Calculated properties

Formula  Space group  Case  Method  Remark  Result
AgInAu2Sn  P3m1  +2.4% biaxial strain in the (10-10) plane  DFT-PBE  doubtful  E_strained − E_unstrained 2.615 meV/atom
CuAu-type NiPt  -  -  DFT-PBEsol  -  atomic volume 12.8 Å³ per atom
trigonal InGaN2 (indium gallium nitride)  P3m1  +1.2% shear strain between [0001] and [1-100]  GFN1-xTB (tight binding)  without LO-TO splitting  top zone-centre optical mode 465 1/cm
rhombohedral CuInS2 (copper indium sulfide)  R-3m  -  SevenNet-l3i5 (machine-learned potential)  -  C11 107.3 GPa; C12 70.94 GPa; C13 59.94 GPa; C33 123.3 GPa; C44 -1.70 GPa
AgNiFeF6  P42nm  -  PBE+U  -  a-axis length 5.011 angstrom; lattice parameter c 9.627 angstrom
tetragonal intermetallic SmPd2Ga2  I4/mmm  -2.4% uniaxial strain along [100]  DFT-r2SCAN  doubtful: the cells may be in different spin or electronic states, so their differences needn't come from the stated change  electronic DOS in a window of about ±0.2 eV centered on the Fermi energy 1.059 states/eV per atom; spin polarisation near the Fermi level 49.04 %; largest local spin magnetic moment μ_spin 5.361 μ_B
rhombohedral Li2AgGe (lithium silver germanide)  R-3m  at 6 GPa  DFT-PBE  -  volume change -8.948 %
monoclinic Cu2GeO2  C2/c  -  DFT-PBEsol  doubtful  directional harmonic mean hole mass ⟨1/m_h*⟩⁻¹ 1.345 m₀
tetragonal intermetallic RuIn3  P4_2/mnm  +3.6% biaxial strain in the (001) plane  DFT-r2SCAN  -  E_strained − E_unstrained 24.52 meV/atom; mean biaxial stress (tension positive) 4.676 GPa
AlBP2  P-6m2  -  rVV10  doubtful: the gap is so narrow that the bands may be inverted  electron effective mass m* 0.16 m₀
tetragonal Pb2ZrTiO6 (PZT 50/50)  P4/mmm  -  DFT-PBE  doubtful  electron effective mass m* 0.75 m₀
perovskite-type RbNbO3  Amm2  -1.5% biaxial strain in the (001) plane  GW (G0W0 from PBE)  -  calculated smallest direct gap 4.388 eV